Computed values

Formula & Space group & Method & Result \\
\hline
CoAgCu$_{5}$ & R3m, no. 160 & PBEsol & density of electronic states g(E) within roughly 0.2 eV on either side of the Fermi level 0.497 states/eV per atom; spin polarisation near the Fermi level -36.61 %; highest spin moment of any atom 1.612 μ_B \\
TiAu$_{2}$ & I4/mmm, no. 139 & PBEsol & density of electronic states g(E) within roughly 0.2 eV on either side of the Fermi level 0.619 states/eV per atom; average Fermi velocity 2.036 10⁵ m/s; spin polarisation near the Fermi level 29.88 %; highest spin moment of any atom 0.235 μ_B \\